Within PET-MAD-S 1.6 (machine-learned potential), Zr4C2AsSe in P-6m2, No. 187 is found to have a volume of 16.4 Å3/atom. Within GGA-PBEsol, Cu2CdTiS4 in I-42m, No. 121 (-1% uniaxial strain along [100]) is found to have a strain energy E_s of 0.217 meV/atom and a uniaxial stress (tension positive) of -0.351 GPa.